Computed values

r2SCAN meta-GGA gives Ba7Mn6O19 [C2/m] a formation enthalpy of -2.65 eV per atom.
r2SCAN meta-GGA predicts that rhodium zirconium silicide (Rh2ZrSi) [Cmcm, orthorhombic] has a formation enthalpy of -1.03 eV per atom.
HSE06+D3 predicts that Au3Al(NO2)4(NO3)16 [P-1, triclinic] has a formation enthalpy of -0.23 eV per atom.
r2SCAN meta-GGA gives lanthanum ruthenium germanide (La2Ru3Ge5) [Ibam, orthorhombic] a formation enthalpy of -0.68 eV per atom.
r2SCAN meta-GGA gives palladium carbide (Pd32C) [P-43m, cubic] (ISPIN = 1) a formation enthalpy of 0.04 eV per atom.
r²SCAN+rVV10 gives AuIn2PSe2 [I-4m2, tetragonal] a formation enthalpy of -0.33 eV per atom.
r2SCAN meta-GGA gives yttrium gallium nitride (Y4Ga2N) [I4/mmm, tetragonal] a formation enthalpy of -0.94 eV per atom.
r2SCAN meta-GGA predicts that intermetallic Ta4Tc [R-3m, rhombohedral] has a formation enthalpy of -0.23 eV per atom.
r2SCAN meta-GGA predicts that titanium gallium nitride (Ti3GaN) [Cmcm, orthorhombic] has a formation enthalpy of -1.18 eV per atom.
r²SCAN+U gives BaEr2CoO5 [Immm] a formation enthalpy of -3.19 eV per atom.
r²SCAN+rVV10 gives bismuth indium oxide (BiInO2) [P63/mmc, hexagonal] a formation enthalpy of -1.42 eV per atom.
r2SCAN meta-GGA predicts that intermetallic Hf5Hg3 [I4/mcm, tetragonal] has a formation enthalpy of -0.06 eV per atom.
r2SCAN meta-GGA gives zirconium ruthenium antimonide (ZrRuSb) [F-43m, cubic] a formation enthalpy of -0.66 eV per atom.
HSEsol gives BaCdS2 [Pnma] a formation enthalpy of -1.55 eV per atom.
r2SCAN meta-GGA predicts that cubic Laves phase ZrIr2 has a formation enthalpy of -0.74 eV per atom.
r2SCAN meta-GGA gives Sr3CuAu2 [Pnma] a formation enthalpy of -0.57 eV per atom.
r2SCAN meta-GGA predicts that double perovskite Sr2YOsO6 has a formation enthalpy of -2.75 eV per atom.
r²SCAN+rVV10 predicts that AgIn3As2Te2 [P-4m2, tetragonal] has a formation enthalpy of -0.33 eV per atom.
r²SCAN+rVV10 predicts that InTeSe [P21/c, monoclinic] has a formation enthalpy of -0.39 eV per atom.
HSE06+D3 predicts that In2SiS [I-42d, tetragonal] has a formation enthalpy of -0.18 eV per atom.
r²SCANh predicts that Zn16Al15SbO16N16 [Cm, monoclinic] has a formation enthalpy of -1.63 eV per atom.
DFT (PBEsol) predicts that TbTi4N6 [Cmcm] has a formation enthalpy of -1.74 eV per atom.
HSE06 hybrid DFT predicts that Sc2Ge2O7 [Fd-3m] has a formation enthalpy of -2.64 eV per atom.
DFT (PBEsol) predicts that scandium platinum antimonide (Sc5Pt2Sb) [I4/mcm, tetragonal] has a formation enthalpy of -0.97 eV per atom.
r2SCAN meta-GGA gives copper zinc indium sulfide (Cu2ZnIn2S5) [C2221, orthorhombic] a formation enthalpy of -0.71 eV per atom.
r2SCAN meta-GGA gives Os3Si [P4/mmm] a formation enthalpy of -0.05 eV per atom.
optB86b-vdW predicts that Sr2Pt [R-3m] has a formation enthalpy of -0.63 eV per atom.
DFT (PBEsol) gives Sc2VAl3 [R-3m] a formation enthalpy of -0.37 eV per atom.
r2SCAN meta-GGA gives Ta2SiC [P63/mmc, hexagonal] (ISPIN = 1) a formation enthalpy of -0.57 eV per atom.
r2SCAN meta-GGA gives rhodium zinc boride (Rh2Zn2B) [Cmcm, orthorhombic] a formation enthalpy of -0.45 eV per atom.
r²SCAN+rVV10 predicts that intermetallic Ag13Zn2 [C2/m, monoclinic] has a formation enthalpy of -0.01 eV per atom.
r2SCAN meta-GGA gives calcium aluminum titanium oxide (Ca2AlTiO5) [Ima2, orthorhombic] a formation enthalpy of -3.27 eV per atom.